DFT results

[r2SCAN] TiNb4Sn [Cmmm]: elastic constant (C11) = 215 GPa, elastic constant (C12) = 126 GPa, elastic constant (C13) = 131 GPa, elastic constant (C22) = 248 GPa, elastic constant (C23) = 107 GPa, elastic constant (C33) = 217 GPa
[r2SCAN+SOC] hexagonal K4Na2BiSb [P-6m2]: valence spin splitting = 0.00 meV, conduction spin splitting = 0.00 meV
[r2SCAN] Pd4AuAs [C2/m]: absorption of a small sphere in water (400 to 700 nm) = 18 μm²/μm³, absorption of a small sphere in water (700 to 1350 nm) = 4.3 μm²/μm³
[r2SCAN] monoclinic UGeSe4 [P2/m]: r2SCAN gap without the coupling = 0.35 eV